Simulation summary

At the PBEsol+DMFT level, F substituting for O (next to 1 Ti) in Ba3ZrTi2O9 (Amm2) (1 in 18) shows a largest lasting moment of a d shell in the paramagnet of 0.066 μB and a largest instantaneous moment of a d shell of 1.105 μB.
According to MACE-MPA-0 (machine-learned potential), Na2NiPbO4 (P2/m) has a shear modulus (Hill average) of 56.22 GPa, a Young's modulus (Hill average) of 139.7 GPa and a Poisson's ratio (Hill average) of 0.242.